CSScY [R3m, #160]
functional: DFT (r2SCAN)
principal component of the electric field gradient at the yttrium site: 0.90 ×10²¹ V/m²
electric field gradient asymmetry η at the yttrium nucleus: 0.00
principal component of the electric field gradient at the scandium site: 0.45 ×10²¹ V/m²
electric field gradient asymmetry η at the scandium nucleus: 0.00
Sc quadrupolar coupling constant CQ (absolute value): 2.38 MHz
max. NQR freq. (Sc): 0.511 MHz